* amorphous multicomponent oxide with In, Ga and Zn cations in a mole ratio of 10:1:1, O atom (neighbours In at 2.08 Å (which has 5 O), In at 2.22 Å (5 O), In at 2.25 Å (5 O), In at 2.36 Å (6 O)), defect-free, quenched sample 5: LAK ΔSCF on r2SCAN geometries (remark: not checked against measurements; a learned potential made the glass) ΔBE(O 1s) relative to the O mean in the defect-free film 0.22 eV
* a-Ga-Zn-O (cation ratio Ga:Zn = 2:1), O atom (neighbours Ga at 1.83 Å (which has 4 O), Ga at 1.84 Å (4 O), Zn at 1.94 Å (4 O); 2.25 Å from the defect) at an O vacancy (charge 0; the missing O was bonded to 2 Ga and 1 Zn; nearest metals Ga at 1.4 Å, Ga at 1.7 Å, Zn at 2.3 Å, Ga at 3.1 Å and Ga at 3.1 Å): r2SCAN ΔSCF (remark: not checked against measurements; a learned potential made the glass) ΔBE(O 1s) relative to the O mean in the defect-free film 0.31 eV
* a-In-Zn-O (cation ratio In:Zn = 2:1), O atom (neighbours Zn at 2.03 Å (which has 4 O), Zn at 2.08 Å (4 O), In at 2.09 Å (5 O), In at 2.17 Å (5 O); 3.36 Å from the defect) at an O vacancy (charge +2; the missing O was bonded to 3 In; nearest metals In at 2.0 Å, In at 2.3 Å, Zn at 3.3 Å, In at 3.3 Å and In at 3.6 Å): r2SCAN ΔSCF (remark: not checked against measurements; a learned potential made the glass; the structure isn't a minimum in HSE06; includes a lasting rearrangement of the glass; without the cell's charged background, about 0.2 eV higher per unit of positive charge) ΔBE(O 1s) relative to the O mean in the defect-free film -0.11 eV
* low-density a-InGaZnO$_4$ model with ρ = 5.53 g·cm⁻³, O atom (neighbours Zn at 1.92 Å (which has 3 O), In at 2.07 Å (6 O), In at 2.14 Å (4 O); 2.65 Å from the defect) at an O vacancy with one H 2.2 Å away (charge -1; as H on metal; the missing O was bonded to 2 In and 1 Ga; the metals nearest to the vacant site are In at 1.4 Å, In at 1.9 Å, Ga at 2.9 Å, Zn at 3.0 Å and Ga at 3.1 Å): HSE06 ΔSCF on r2SCAN geometries (remark: not checked against measurements; a learned potential made the glass; it may ionize in a larger cell; metals trap two of the electrons, and in HSE06 such forms are almost never as stable as charge +1; without the cell's charged background, about 0.2 eV higher per unit of positive charge) ΔBE(O 1s) relative to the O mean in the defect-free film -1.06 eV
* all-amorphous ZrO$_2$-on-Al$_2$O$_3$ stack, O atom (bonded to 2 Al at 1.73 to 1.76 Å with an angle of 115°; 3.3 Å from the defect's centre; 4.7 Å into the amorphous Al2O3 from the other interface) at an O vacancy (charge 0; 5.2 Å into the amorphous Al2O3 from the interface) in a stack: HSE06 ΔSCF (remark: atoms' shifts narrowly missed their lab check; one small model of the interface) O 1s core-level shift relative to the same atom in the defect-free structure -0.05 eV
* amorphous multicomponent oxide with In, Ga and Zn cations in a mole ratio of 2:1:2, O atom (neighbours Zn at 1.95 Å (which has 4 O), Ga at 2.15 Å (5 O), In at 2.18 Å (6 O), In at 2.24 Å (6 O); 3.5 Å from the defect) at an O vacancy (charge 0; the missing O was bonded to 2 Ga and 1 Zn; nearest metals Ga at 1.3 Å, Zn at 1.9 Å, Ga at 2.7 Å, Zn at 2.8 Å and In at 3.4 Å): HSE06 ΔSCF on r2SCAN geometries (remark: not checked against measurements; a learned potential made the glass; includes a lasting rearrangement of the glass) ΔBE(O 1s) relative to the O mean in the defect-free film -0.03 eV
* Ru(0001) slab with an ordered (2×2) overlayer of O adatoms in threefold hcp positions (¼ monolayer), O atom (bonded to C and Hf, and to Ru of the surface) of intact adsorbed Hf(MeCp)2Me(OMe), coverage 0.57 per nm²: r2SCAN ΔSCF on r2SCAN+rVV10 geometries (remark: not checked against measurements; at best metastable, as a reacted form is lower) core-level O 1s binding-energy shift (relative to O bonded to C and Hf in gaseous Hf(MeCp)2Me(OMe), after adding the adsorbate-free surface's work function) -0.57 eV, initial-state part of the O 1s shift (relative to O bonded to C and Hf in gaseous Hf(MeCp)2Me(OMe), after adding the adsorbate-free surface's work function) 1.73 eV, final-state (screening) part of the O 1s shift (relative to O bonded to C and Hf in gaseous Hf(MeCp)2Me(OMe), after adding the adsorbate-free surface's work function) -2.30 eV
* amorphous multicomponent oxide with In, Ga and Zn cations in a mole ratio of 5:1:3, O atom (neighbours Ga at 2.00 Å (which has 6 O), In at 2.14 Å (6 O), In at 2.19 Å (6 O), In at 2.25 Å (5 O)), defect-free, quenched sample 6: r2SCAN ΔSCF (remark: not checked against measurements; a learned potential made the glass) ΔBE(O 1s) relative to the O mean in the defect-free film 0.03 eV
* a-In-Zn-O (cation ratio In:Zn = 5:1), O atom (neighbours Zn at 2.00 Å (which has 4 O), In at 2.03 Å (5 O), In at 2.23 Å (6 O), In at 2.39 Å (6 O); 2.11 Å from the defect) at an O vacancy (charge +2; the missing O was bonded to 4 In; nearest metals In at 1.8 Å, In at 2.4 Å, In at 2.9 Å, In at 3.0 Å and Zn at 3.2 Å): r2SCAN ΔSCF (remark: not checked against measurements; a learned potential made the glass; without the cell's charged background, about 0.2 eV higher per unit of positive charge) ΔBE(O 1s) relative to the O mean in the defect-free film 0.28 eV
* amorphous In2O3, O atom (neighbours In at 2.08 Å (which has 5 O), In at 2.20 Å (6 O), In at 2.29 Å (5 O), In at 2.45 Å (6 O); 2.32 Å from the defect) at an O vacancy (charge +2; the missing O was bonded to 4 In; nearest metals In at 2.5 Å, In at 2.5 Å, In at 2.5 Å, In at 2.7 Å and In at 3.5 Å): r2SCAN ΔSCF (remark: not checked against measurements; a learned potential made the glass; without the cell's charged background, about 0.2 eV higher per unit of positive charge) ΔBE(O 1s) relative to the O mean in the defect-free film 0.10 eV
* 4H-silicon carbide (space group P6$_3$mc, hexagonal), (S$_{\mathrm{C}}$ + O$_{\mathrm{i}}$) complex, 4H polytype, charge 0, on the C site with 4 Si at 1.89 Å, atom: O with 3 Si at 1.74 to 1.77 Å, part of the defect: PBEsol ΔSCF on r2SCAN geometries (remark: such values missed their lab check) O 1s core-level shift with respect to O_C in the +2 charge state -3.87 eV
* pristine platinum (111) substrate, O atom (bonded to Mo) of intact adsorbed MoO2Cl2, coverage 0.94 per nm²: RPBE ΔSCF on r2SCAN+rVV10 geometries (remark: not checked against measurements; partly dissociated, with a bond stretched by over 18%) BE(O 1s) + Φ(adsorbate-free surface) − BE(O 1s, O bonded to Mo in MoO$_2$Cl$_2$ gas) -3.14 eV
* all-amorphous Al$_2$O$_3$-on-SiO$_2$ stack, O atom (bonded to 1 Si at 1.66 Å and 2 Al at 1.79 to 1.93 Å; 3.3 Å from the defect's centre; 0.2 Å into the amorphous Al2O3 from the interface) at an O vacancy with added 2 H (charge 0; 0.8 Å into the amorphous Al2O3 from the interface) in a stack: r2SCAN ΔSCF on HSE06 geometries (remark: atoms' shifts narrowly missed their lab check; one small model of the interface) O 1s core-level shift relative to the same atom in the defect-free structure -0.24 eV
* amorphous In-Ga-Zn oxide (In:Ga:Zn = 3:2:1), O atom (neighbours In at 2.09 Å (which has 6 O), In at 2.20 Å (6 O), In at 2.23 Å (6 O), In at 2.53 Å (5 O); 2.5 Å from the defect) at an O vacancy holding two H (charge 0; as two H on metals; the missing O was bonded to 2 In and 1 Ga; nearest metals Ga at 2.0 Å, In at 2.0 Å, In at 2.2 Å, Ga at 3.2 Å and Ga at 3.4 Å): LAK ΔSCF on r2SCAN geometries (remark: not checked against measurements; a learned potential made the glass) ΔBE(O 1s) relative to the O mean in the defect-free film -0.74 eV
* Si(100)-(2×1), with one OH and one H on each dimer, and every OH on the same side of the row, O atom (in a molecule with no bond to the surface; bonded to S; accepting an H bond from O; one of 2 alike) of intact adsorbed MeSO3H, coverage 0.85 per nm²: PBEsol ΔSCF on r2SCAN+rVV10 geometries (remark: not checked against measurements; the surface is metastable, as it has a lower form; at best metastable, as a reacted form is lower) O 1s core-electron binding energy (CEBE) shift referenced to O attached to S in an isolated CH3SO3H molecule -1.31 eV
* amorphous In-Ga oxide (In:Ga = 1:5), O atom (neighbours Ga at 1.86 Å (which has 4 O), Ga at 1.90 Å (4 O), Ga at 1.92 Å (4 O); 3.82 Å from the defect) at an O vacancy (charge +2; the missing O was bonded to 1 In and 2 Ga; nearest metals In at 1.9 Å, Ga at 2.0 Å, Ga at 2.6 Å, Ga at 2.7 Å and In at 3.3 Å): r2SCAN ΔSCF (remark: not checked against measurements; a learned potential made the glass; includes a lasting rearrangement of the glass; without the cell's charged background, about 0.2 eV higher per unit of positive charge) ΔBE(O 1s) relative to the O mean in the defect-free film 0.91 eV
* Si$_{0.5}$Ge$_{0.5}$(100)-(2×1) slab whose dimer atoms each carry one Cl, O atom (in OH; bonded to H, and to Si of the surface) of reacted H2O2 (split into 2 × OH (on Si)), coverage 0.82 per nm²: HSE06 ΔSCF on r2SCAN+rVV10 geometries (remark: not checked against measurements; one random arrangement of the alloy; other products may be lower) O 1s BE shift (ref. O bound to H and O in H$_2$O$_2$ gas) -3.04 eV
* a-Ga-Zn-O (cation ratio Ga:Zn = 5:1), O atom (of a hydroxyl; neighbours Ga at 1.86 Å (which has 4 O), Ga at 1.89 Å (4 O); H at 1.001 Å; 1.0 Å from the defect) at an O vacancy holding two H (charge +2; as one H on metal and a hydroxyl; the missing O was bonded to 3 Ga; nearest metals Ga at 1.6 Å, Ga at 2.6 Å, Ga at 3.0 Å, Ga at 3.3 Å and Ga at 3.3 Å): LAK ΔSCF on r2SCAN geometries (remark: a learned potential made the glass; without the cell's charged background, about 0.2 eV higher per unit of positive charge) ΔBE(O 1s) relative to the O mean in the defect-free film 1.76 eV
* amorphous Al2O3 on amorphous In3GaZn2O8, O atom (bonded to 3 Al at 1.73 to 1.89 Å; 2.9 Å from the defect's centre; 3.2 Å into the amorphous Al2O3 from the interface) at an O vacancy with added N (charge -1; 5.3 Å into the amorphous Al2O3 from the interface) in a stack: PBEsol ΔSCF on HSE06 geometries (remark: atoms' shifts narrowly missed their lab check; one small model of the interface) ΔBE(O 1s) vs. the interior mean of defect-free amorphous Al$_2$O$_3$ -0.73 eV, initial-state O 1s CLS vs. the mean line of the defect-free a-Al$_2$O$_3$ interior -0.79 eV, core-hole screening part of the oxygen 1s XPS peak shift from the mean position inside the defect-free amorphous Al$_2$O$_3$ layer 0.06 eV
* SiO$_2$(101) (α-cristobalite, single SiOH: 4.9 nm⁻²), O atom (bonded to C and Nb; one of 5 alike) of intact adsorbed Nb(OEt)5, coverage 0.61 per nm²: PBEsol ΔSCF on r2SCAN+rVV10 geometries (remark: not checked against measurements) core-level O 1s binding-energy shift (relative to O bonded to C and Nb in gaseous Nb(OEt)5) -0.25 eV
* a-In-Ga-O (cation ratio In:Ga = 2:1), O atom (of a hydroxyl; neighbours In at 2.15 Å (which has 5 O), In at 2.30 Å (7 O), In at 2.56 Å (7 O); H at 0.967 Å; 0.97 Å from the defect) at interstitial H (charge -1; as a hydroxyl; nearest metals In at 2.6 Å, In at 2.6 Å, Ga at 2.8 Å, Ga at 2.9 Å and In at 2.9 Å): HSE06 ΔSCF on r2SCAN geometries (remark: a learned potential made the glass; it may ionize in a larger cell; metals trap two of the electrons, and in HSE06 such forms are almost never as stable as charge +1; includes a lasting rearrangement of the glass; without the cell's charged background, about 0.2 eV higher per unit of positive charge) ΔBE(O 1s) relative to the O mean in the defect-free film 0.61 eV
* amorphous In-Ga-Zn oxide (In:Ga:Zn = 2:3:1), O atom (neighbours Ga at 1.83 Å (which has 4 O), Ga at 1.92 Å (5 O), In at 2.40 Å (6 O)), defect-free, quenched sample 4: r2SCAN ΔSCF (remark: not checked against measurements; a learned potential made the glass) ΔBE(O 1s) relative to the O mean in the defect-free film -0.24 eV
* ZrO$_2$/SiO$_2$/(001) Si heterostructure, O atom (bonded to 2 Si at 1.61 to 1.65 Å with an angle of 148°; 2.2 Å from the defect's centre; 1.1 Å into the amorphous SiO2 from the Si/SiO2 interface at the channel's upper face) at an O vacancy (charge 0; 0.1 Å into the amorphous SiO2 from the Si/SiO2 interface at the channel's upper face) in a stack: r2SCAN ΔSCF on HSE06 geometries (remark: atoms' shifts narrowly missed their lab check; one small model of the interface) O 1s core-level shift relative to the same atom in the defect-free structure -0.08 eV
* hexagonal La2O3 (space group P-3m1), Sc on La's site, charge 0, atom: O with 5 La at 2.51 to 2.75 Å and 1 Sc at 3.23 Å, 3.2 Å from the defect: r2SCAN ΔSCF (remark: such values missed their lab check) oxygen 1s core-electron binding energy minus its value at the same site in the defect-free lattice -0.17 eV, ΔE$_B$(O 1s) relative to the perfect-crystal O site average -0.43 eV, initial-state contribution to the O 1s core-level shift relative to the same site in the perfect crystal -0.17 eV, final-state contribution to the O 1s core-level shift relative to the same site in the perfect crystal 0.00 eV